First-principles data

With WC, we obtain for orthorhombic GeSiO4 in Pmn2_1 (remark: doubtful: it includes the strain energy of another functional's geometry) an enthalpy of formation of -2.20 eV per atom.